First-principles data

MgHg2Se3 in Imm2, (010) surface, 12.9 Å film | HSEsol | ionization energy 6.3 eV
PtSn4-type IrSn₄(0 1 0) slab, 11.5 Å slab | r2SCAN+SOC | density of states within about 0.2 eV of the Fermi level 0.464 states/eV per atom
NbWMo2 in Fm-3m, neutral Mo-on-W antisite, 32-atom cell | BEEF-vdW | density of states within about 0.4 eV of the Fermi level 0.514 states/eV per atom
K2CoS2 in Ibam, Rb substituting for K, 1 in 12 | r²SCAN (remark: not the ground state) | net spin moment of the cell 18 μB | largest spin moment on one atom 2.426 μB
monoclinic Cs₂Rb₄Au₆Sb₃As in Pm | r²SCAN | computed band gap 1.3 eV
TaOsSb in F-43m, (110) surface, 8.7 Å film | r2SCAN+SOC (remark: doubtful: it includes the strain energy of another functional's geometry) | surface energy 2.1 J/m²
trigonal Ca₃Ag₃As₂Sb in P31m, Ag(As)[0], 27-atom supercell, elemental reference states | PET-OMAD-S (machine-learned potential) | formation energy 2.6 eV
rhombohedral InSbTe₂(101̄0) slab in R3̄m, 7.7 Å slab | optB86b-vdW | ionization energy 4.6 eV